Sr₂HfSe₄ (Pbam) | PET-OMat-S (machine-learned potential) | lowest Γ-point phonon frequency excluding acoustic modes (imaginary reported as negative) -38.55 cm^-1